First-principles data

At the HISS level, a near-interface Si vacancy in Si4O5N2/Si(001) (3.3 Å into the Si from interface 2, at a site bonded to 4 Si) (remark: one site in one model; shallow levels aren't counted; includes a wider rearrangement of the stack; the carrier is trapped on other atoms nearby; its rebonding leaves an atom further out short of a bond; a broken-symmetry spin state) shows a thermodynamically stable charge state for EF at the Si CBM of 0.00 e.